{"compound": "H diffusion toward the bulk at the Ru(10-10) surface", "system": "14.4 hydrogen adatoms per square nanometer (10 per cell), all left on the surface but the most weakly bound, which moves from its best surface site to its best buried site no deeper than 2.15 Å", "method": "rev-vdW-DF2", "remark": "not checked against measurements; the saddle leads to a state with another adatom moved", "overall barrier (without zero-point energy) [eV]": 1.19, "zero-point correction to the barrier [eV]": 0.05, "rate prefactor (300 °C) [s⁻¹]": 8.2e+12}
{"compound": "bixbyite-structured In2O3 (111) surface without adsorbates", "system": "etch step *OH + *OH → *O + H2O(g) (H2O forming from OH and a neighbouring OH; once the site has reacted with 2 HF), A_cell = 1.78 nm²", "method": "RPBE//r²SCAN+rVV10", "remark": "not checked against measurements; a better way to the gas may need less; the initial surface may have a lower form", "overall barrier (largest rise from any state to a later one, desorption included) [eV]": 1.99}
{"compound": "six-coordinate site of α-AlF3(01-12)", "system": "ligand transfer F* + Al(C2H5)3 → C2H5* + AlF(C2H5)2, which hands C2H5 to a top Al atom (originally bonded to 6 F), 1.92 nm² slab cell", "method": "ωB97M-V//r²SCAN+rVV10", "remark": "r2SCAN+rVV10 missed its lab check on barriers; a higher saddle may lie on the way; a lower path may exist; a more strongly bound state lies off this path; the product has a lower form", "overall barrier (largest rise from any state to a later one, desorption included) [eV]": 2.77}
{"compound": "GaF3(01-12) at its fivefold site", "system": "ligand transfer F* + HI → I* + HF, which hands I to a top Ga atom (originally bonded to 5 F), 2.01 nm² cell", "method": "r²SCAN+rVV10", "remark": "this method missed its lab check on barriers; a barrierless path may exist; a lower path may exist; the product has a lower form; the saddle may be that of another motion", "overall barrier (largest rise from any state to a later one, desorption included) [eV]": 1.57}
{"compound": "outward diffusion of N at the ferromagnetic Co(0001) surface", "system": "10.5 at./nm² of adsorbed N (5 per simulation cell), weakest-bound atom migrating from the deeper (2.15–4.3 Å) to the shallower (≤ 2.15 Å) subsurface region, most stable site in each, others as surface spectators", "method": "r²SCAN+rVV10 on rescaled rev-vdW-DF2 geometries", "remark": "not checked against measurements", "overall barrier (without zero-point energy) [eV]": 1.49}
{"compound": "F-terminated Ge(100)-(2×1) (one F per dimer atom)", "system": "etch step (*Ge)GeF3 + HCl(g) → *GeH + GeClF3(g) (HCl breaking the last Ge-Ge back bond; once the site has reacted with 2 F2), A_cell = 1.28 nm²", "method": "HSE06-D3(BJ)//r²SCAN+rVV10 with a ωB97M-V cluster correction", "remark": "r2SCAN+rVV10 missed its lab check on barriers; a better way to the gas may need less; other bonds change too", "overall barrier (largest rise from any state to a later one, desorption included) [eV]": 1.94}
{"compound": "OH-terminated amorphous InGaZnO4 (6.9 OH nm⁻²)", "system": "reaction O-H* + SnMe(NMe2)3 → O-SnMe(NMe2)2* + HNMe2 (first ligand exchange), A_cell = 1.16 nm²", "method": "HSE06-D3(BJ)//r²SCAN+rVV10", "remark": "r2SCAN+rVV10 missed its lab check on barriers; no saddle was found; one patch of a glass that a learned potential made; the barrier from the intact adsorbed state is unknown", "overall barrier (largest rise from any state to a later one, desorption included) [eV]": 0.80}
{"compound": "inward diffusion of O at the Si-terminated MnP-structured RhSi(011) surface", "system": "axes b < a < c, the most weakly bound atom of an adsorbed layer of 5.1 O atoms/nm² (4 per cell), with the others left on the surface, from its most stable site on the surface to that up to 2.15 Å deep", "method": "RPBE on rescaled rev-vdW-DF2 geometries", "remark": "not checked against measurements; metastable, as a structure with a displaced host atom lies lower; the saddle leads to a state with a displaced host atom", "overall barrier (without zero-point energy) [eV]": 1.79}
{"compound": "outward diffusion of H at the Al/Ru-terminated RuAl(110) surface", "system": "1.3 H atoms/nm², from its most stable site up to 2.15 Å deep to that on the surface", "method": "BEEF-vdW on rescaled rev-vdW-DF2 geometries", "remark": "not checked against measurements", "overall barrier (without zero-point energy) [eV]": 0.00}
{"compound": "α-cristobalite SiO2(101) with 4.9 Q3 silanols per nm²", "system": "etch step (*NH)3SiF + HF(g) + HF(g) → (*NH)2SiF2 + *NH2 + HF(g) (HF breaking the Si-N back bond, with a second HF as the proton's relay; NH in place of three of the site's O neighbours), 1.63 nm² slab cell", "method": "ωB97M-V//r²SCAN+rVV10", "remark": "r2SCAN+rVV10 missed its lab check on barriers; a better way to the gas may need less; a higher saddle may lie on the way; the saddle covers only a later part of the step", "overall barrier (largest rise from any state to a later one, desorption included) [eV]": 0.48}
{"compound": "otherwise H-covered diamond(110)", "system": "reaction H(g) + Cl* → HCl(g) (abstraction by a radical) at a surface C atom, a neighbouring C bears H, 1.07 nm² cell", "method": "ωB97M-V//r²SCAN+rVV10 with a CCSD(T) cluster correction", "remark": "r2SCAN+rVV10 missed its lab check on barriers; no saddle was found", "overall barrier (largest rise from any state to a later one, desorption included) [eV]": 0.22}
{"compound": "SnO2(110) (rutile, fluorinated, F coverage 9.3 nm⁻²)", "system": "ligand transfer F* + AlCl(CH3)2 → Cl* + AlF(CH3)2, which hands Cl to a top Sn atom (originally bonded to 5 O and 1 F), 1.29 nm² slab cell", "method": "r²SCAN+rVV10", "remark": "this method missed its lab check on barriers; a barrierless path may exist; a higher saddle may lie on the way; a lower path may exist; its electronic state is in doubt; other bonds change too; sensitive to the slab's thickness; the path was followed in a higher electronic state; the products lie above the transition state; the saddle covers only part of the step", "overall barrier (largest rise from any state to a later one, desorption included) [eV]": 1.79}